[hybrid DFT (HSE06)] wolframite-type ScNbO4, F substituting for O, 4g (0.28, 0.39, 0.06): free-to-bound emission linewidth at room temperature (hole capture in charge state 0) = 0.73 eV
[r2SCAN with HSE06 band edges] HfSiO4 (space group I41/amd), Nd on Hf's site (remark: further charges may be stable): full width at half maximum of the emission band at room temperature for electron capture at charge 0 = 0.70 eV